formula & case & functional & remark & activation barrier from the adsorbed reactant [eV] \\
\hline
bond scission in RuH2(PF3)4* to give RuH2(PF3)3* and PF3* on Ru(0001) with a pre-existing CO adlayer of density 5.7 nm⁻² & periodic surface cell of 1.59 square nanometres & optB88-vdW//rev-vdW-DF2 & the same calculation in rev-vdW-DF2 missed its lab check on clean surfaces' barriers; it may split as it lands; further bonds break past the saddle & 0.06 \\